We ran DD-RSH-CAM on gold at an interstitial site in hexagonal cadmium selenide and found that its shortest Au–Se separation, defect charge +1 is 2.40 angstrom.